* ZrWSn2Se6S2 in C2/m: AM05 (remark: doubtful: it includes the strain energy of another functional's geometry) energy of mixing from ZrWSn2S8 and ZrWSn2Se8 in the C2/m structure 4.458 meV/atom
* ZrWSn2Se4S4 in P-1: HSE06 (remark: doubtful: the cell and its end members may not have kept one structure) energy of mixing from ZrWSn2S8 and ZrWSn2Se8 in the C2/m structure 0.093 meV/atom